Calculated properties

| formula | symmetry | system | functional | remark | result |
|---|---|---|---|---|---|
| a-In–Ga–Zn–O with cation ratio In:Ga:Zn = 2:1:3 | - | O atom (neighbours Ga at 1.81 Å (which has 3 O), Ga at 1.88 Å (5 O), In at 2.12 Å (5 O); 2.1 Å from the defect) at an O vacancy with one H 3.6 Å away (charge -1; as H on metal; the missing O was bonded to 1 In, 2 Ga and 1 Zn; the metals nearest to the vacant site are Ga at 1.3 Å, In at 1.7 Å, Zn at 2.7 Å, Ga at 3.1 Å and Zn at 3.3 Å) | LAK ΔSCF on r²SCAN geometries | not checked against measurements; a learned potential made the glass; metals trap two of the electrons, and in HSE06 such forms are almost never as stable as charge +1; without the cell's charged background, about 0.2 eV higher per unit of positive charge | O 1s binding energy relative to the average for oxygen in the defect-free film -0.20 eV |
| Ag$_3$Sn | Pmmn, No. 59 | decohesion between adjacent (001) planes, D0a structure, axes b < c < a, cleaved between planes 1.75 Å apart, mixed Ag/Sn termination on both surfaces | DFT (r2SCAN) | - | rigid decohesion energy at an opening of 1.4 Å 0.975 J/m2; rigid decohesion energy at an opening of 1.9 Å 1.178 J/m2; rigid decohesion energy at an opening of 2.6 Å 1.328 J/m2; rigid decohesion energy at an opening of 3.6 Å 1.388 J/m2; unrelaxed cleavage energy at full separation 1.432 J/m2 |